r²SCAN predicts that tetragonal Tl2TeCl4I2 (I4/m) has a hole effective mass (harmonic mean over directions) of 1.264 mₑ, a GH of 6.46 GPa, a VRH-averaged elastic modulus E of 16.75 GPa, an elastic constant C11 of 22.23 GPa and an elastic constant C12 of 5.22 GPa. mTASK gives monoclinic LiNaBi2Te4 (P2/m) (remark: doubtful) a hole effective mass (harmonic mean over directions) of 0.627 mₑ. r²SCAN gives orthorhombic BaCaAg4Ge2S8 (P222) a hole effective mass (harmonic mean over directions) of 0.435 mₑ. SG4 gives monoclinic POF (P21) (under uniaxial strain of +1.2% in the [001] direction) (remark: doubtful) a hole effective mass (harmonic mean over directions) of 1.257 mₑ.